V_As in zincblende GaAs (space group F-43m) (charge +2, spin 1/2, about C3v symmetry, nucleus: Ga with 3 As at 2.41 to 2.42 Å, with the most spin, mean of 3 alike) was studied in PBEsol on HSE06 geometries (remark: this charge is never the stable one; the isotropic part lacks core polarization), where its gallium-69 contact hyperfine constant equals 80.5 MHz and its ⁶⁹Ga anisotropic hyperfine parameter b (A∥ = a + 2b) equals 30.9 MHz.
the gas-phase ion-pair formation e⁻ + MoO2F2 → MoOF2⁺ + O⁻ + e⁻ was studied in PBE0-D3(BJ)//ωB97X-D3(BJ) (remark: not checked against measurements), where its 0 K thermochemical limit for the reaction equals 14.35 eV.
The reaction Zr* + 4 F* + 2 HCOOH(g) → Zr vacancy + ZrF2(HCOO)2(g) + 2 HF(g) at a top Zr atom (originally bonded to 6 F) on (100)-oriented β-ZrF4 surface (1.54 nm^2 surface supercell) was studied in ωB97M-V//r2SCAN+rVV10 (remark: r2SCAN+rVV10 missed its lab check on which materials etch), where its energy of the overall reaction per atom removed equals 3.83 eV.
Within HISS, an interstitial vanadium atom in zincblende SiGe (ordered-alloy cell, spin magnetization 2 μB with defect charge +1 and 1 μB with defect charge 0, defect charge +1 taken in a metastable atomic arrangement) (remark: a lower electronic state was found; the spin is unsure; the carrier changes its orbital on the way; from an extrapolated curve; such barriers missed their lab check, and real ones can be far lower) is found to have a classical activation energy for electron capture at charge +1, from the CC diagram of 0.00 eV.
Within r2SCAN+rVV10, initially bare α-Al2O3(0001), after adsorbing 10.2 HCl per nm² (1.37 nm² cell) (remark: a rebuilt layer, which a real surface needn't reach) is found to have an E_VBM − E_vac for the upper half of the slab of -8.23 eV and a conduction band minimum of the slab's upper half relative to vacuum of -2.22 eV.
The recoil ejection of Cl from the surface of (2×1)-reconstructed Si(100) surface with one H per dimer atom, to which 1.7 HCl per nm² are then added (4.899 eV Cl recoil perpendicular to and away from the surface, outermost site, 1 Cl–Si surface bond, cell area 1.18 nm², 0 K, one run) was studied in r2SCAN molecular dynamics, where its out-of-plane kinetic energy of the chlorine atom at 10.28 fs equals 3.96 eV, its out-of-plane kinetic energy of the chlorine atom at 22.79 fs equals 2.65 eV, its out-of-plane kinetic energy of the chlorine atom at 38.19 fs equals 1.61 eV, its out-of-plane kinetic energy of the chlorine atom at 55.79 fs equals 0.98 eV, its out-of-plane kinetic energy of the chlorine atom at 79.99 fs equals 0.65 eV and its out-of-plane kinetic energy of the chlorine atom at 108.59 fs equals 0.52 eV.
Within CCSD(T)//ωB97X-D3(BJ), the gas-phase dissociative electron attachment e⁻ + TeHMe → TeH + CH3⁻ (remark: not checked against measurements) is found to have a 0 K thermochemical limit for the reaction of 2.12 eV.
the gas-phase reaction Ta(O)Et3 → Ta(O)HEt2 + C2H4 was studied in ωB97M-V (remark: not checked against measurements; the saddle lies below the separated products), where its one-step enthalpy of the transition state relative to the reactants at 298 K equals 116.4 kJ/mol, its ΔG‡ (298 K, 1 bar), one step equals 131 kJ/mol, its ΔG‡ (500 K, 1 bar), one step equals 138 kJ/mol, its ΔG‡ (700 K, 1 bar), one step equals 144 kJ/mol and its one-step activation entropy at 298 K and 1 bar equals -49 J/(mol K).
Within r2SCAN-D4//ωB97X-D3(BJ), the gas-phase ion-pair formation e⁻ + WO2(OMe) → WO(OMe)⁺ + O⁻ + e⁻ (remark: not checked against measurements; a ground state's spin is unsure) is found to have a 0 K thermochemical limit for the reaction of 13.58 eV.
Within r2SCAN+rVV10, a lone Mo atom on free-standing graphene with a divacancy edge-decorated by one H per rim atom (4 rim atoms) (remark: this method missed its lab check) is found to have an ETS (through-sheet penetration, free atom = 0) of 1.66 eV, a transition-state energy of through-layer migration, bulk molybdenum as reference of 7.65 eV and a relative energy of the pass-through transition state (zero: adatom on pristine sheet) of 1.96 eV.
Within r2SCAN meta-GGA, amorphous Sn-Zn oxide (Sn:Zn = 1:1) (remark: a learned potential made the glass; not checked against measurements) is found to have a fraction of Zn atoms with coordination number 3 of 3 %, a fraction of Zn atoms with coordination number 4 of 61 %, a fraction of Zn atoms with coordination number 5 of 34 % and a fraction of Zn atoms with coordination number 6 of 2 %.
Within r2SCAN + T-matrix and Boltzmann transport, N_i in rocksalt MgO (-1 charge state, 1 × 10²⁰ defects per cm³, excluding phonon scattering by free carriers) (remark: this method missed its lab check on dopants that give free carriers; the defect's scattering is probably a little low; rough, as an atom is too loosely held to be harmonic) is found to have an average inverse phonon lifetime due to defects at 2 THz of 15 ns⁻¹, an average inverse phonon lifetime due to defects at 3 THz of 260 ns⁻¹, an average inverse phonon lifetime due to defects at 4 THz of 140 ns⁻¹, an average inverse phonon lifetime due to defects at 6 THz of 150 ns⁻¹, an average inverse phonon lifetime due to defects at 8 THz of 200 ns⁻¹ and an average inverse phonon lifetime due to defects at 12 THz of 220 ns⁻¹.